We ran DFT-r2SCAN on LuCu2O4 [C2/c] and found that its hole eff. mass (b direction) is 3.2 m0, its hole effective mass at 13 degrees from the direction perpendicular to the bc plane is 4.1 m0 and its effective hole mass along a direction tilted 13° from the c axis is 12 m0. When TlPrMo2O8 [P4/nnc] is calculated with DFT-r2SCAN, the hole eff. mass (ab plane) is 1.8 m0 and the hole effective mass along c is 9.1 m0. When PbNp2Br8 [C2/m, no. 12] is calculated with r2SCAN+rVV10, the hole eff. mass (b direction) is 3.0 m0 and the hole eff. mass (11° from [101]) is 47 m0. We ran DFT-r2SCAN on Rb2Mg3CdF12 [R-3m] and found that its hole eff. mass (ab plane) is 4.2 m0. We ran DFT-r2SCAN on K2Cu4Sc4S9 [C2/m, no. 12] and found that its hole eff. mass (b direction) is 0.37 m0, its effective hole mass along a direction tilted 14° from the c axis is 1.5 m0 and its hole effective mass at 14 degrees from the direction perpendicular to the bc plane is 2.3 m0. When Cs2Sb4S7 [P21/c, no. 14] is calculated with r2SCAN+rVV10, the hole eff. mass (b direction) is 1.3 m0, the hole effective mass along c is 2.9 m0 and the hole effective mass along a* is 12 m0. We ran r2SCAN+rVV10 on Cs2PtCl4 [P4/mmm] and found that its hole eff. mass (ab plane) is 21 m0 and its hole effective mass along c is 11 m0. We ran r2SCAN+rVV10 on C10H20MoN2O2 [P-1] and found that its hole mass mh at 4° off the b-axis is 33 m0. When GaSnIrS2 [Cm] is calculated with DFT-r2SCAN, the hole eff. mass (b direction) is 0.35 m0, the effective hole mass along a direction tilted 8° from the c axis is 0.58 m0 and the hole effective mass at 8 degrees from the direction perpendicular to the bc plane is 2.2 m0. When ramsdellite TiO2 [Pnma] is calculated with DFT-r2SCAN, the hole effective mass along the a axis is 1.4 m0, the hole effective mass along c is 1.5 m0 and the hole eff. mass (b direction) is 6.7 m0. Experiment gives TiO2 (anatase, I41/amd) a hole mass of 0.8 m_e (298 K). When K2CeSnSe4 [P2/m, no. 10] is calculated with r2SCAN+rVV10, the valence-band hole effective mass at an angle of 5° to a is 0.61 m0, the hole eff. mass (b direction) is 2.8 m0 and the effective mass of holes at 5° to the ab-plane normal is 10 m0. We ran r2SCAN+rVV10 on Na3Bi2Cl9 [P321, no. 150] and found that its hole eff. mass (ab plane) is 1.8 m0 and its hole effective mass along c is 0.86 m0. When C4H10N8NiS2 [C2/c, no. 15] is calculated with r2SCAN+rVV10, the effective hole mass along a direction tilted 6° from the c axis is 11 m0 and the hole eff. mass (b direction) is 17 m0. We ran r2SCAN+rVV10 on C24H28B2N16O2Sr [P-1, no. 2] and found that its valence-band hole effective mass at an angle of 6° to a is 2.9 m0, its hole effective mass at 18° from the normal to the ac plane is 4.9 m0 and its effective mass of holes at 3° to the ab-plane normal is 24 m0. When C18H10ClN3O3 [P-1] is calculated with r2SCAN+rVV10, the hole eff. mass (4° from [110]) is 1.5 m0 and the hole eff. mass (3° from [1−10]) is 1.6 m0. When K4SI2 [I4/mmm] is calculated with r2SCAN+rVV10, the hole eff. mass (ab plane) is 1.1 m0.